Calculated properties

Within HSE06 on r²SCAN geometries, a Ga atom (bonded to 5 O at 1.86 to 2.17 Å) in low-density a-InGaZnO4 model with ρ = 4.75 g·cm⁻³ (pristine structure from quench run 7) (remark: such values missed their lab check; a learned potential made the glass) is found to have a ⁷¹Ga QCC (C_Q) of 14.4 MHz.